First-principles data

According to MACE-MPA-0 (machine-learned potential), hexagonal ordered Ta0.5Nb0.5N (P-6) (under biaxial strain of -1.5% in the (0001) plane, other dimensions fixed) has a strain energy per atom of 13.67 meV/atom and an avg. in-plane stress (+ = tension) of -13.62 GPa. According to optB88-vdW, hexagonal Pb2MoHfS4 (P-6m2) (ε = +4.5% along [1-100], all other strain components zero) has an electronic DOS in a window of about ±0.2 eV centered on the Fermi energy of 0.646 states/eV per atom, a strain energy per atom of 17.14 meV/atom and a tension-positive uniaxial stress of 4.906 GPa. At the DFT-PBEsol level, cubic Pd2MnAs (Fm-3m) shows an electronic DOS in a window of about ±0.2 eV centered on the Fermi energy of 0.380 states/eV per atom, a mean carrier speed at the Fermi energy of 5.539 10⁵ m/s, a degree of spin polarisation around E_F of 10.79 % and a highest spin moment of any atom of 3.853 μ_B. According to PET-MAD-S 1.6 (machine-learned potential), orthorhombic ordered BeCd2Se0.5Te2.5 (Pmm2) has a formation enthalpy of -0.5 eV/atom.